Compound & Symmetry & Case & Theory & Electron affinity Eea calculated with a semilocal XC functional [eV] & Ionization energy (IE) calculated with a semilocal XC functional [eV] \\
\hline
Mg₃N₄W & Pmn2₁ & (010) face & r2SCAN meta-GGA & 0.98 & 5.14 \\